First-principles data

crystal, system, functional, remark, "stable defect charge at EF − EV = 0, with EV that of a-Al2O3 [e]", stable charge state at the CBM of amorphous Al2O3 [e]
oxygen vacancy near the a-Al2O3/a-SiO2 interface, "a-SiO2 side, 0.5 Å from interface 1, local coordination 1 Al + 1 Si", HISS, one site in one model; shallow levels aren't counted, 2, 0.00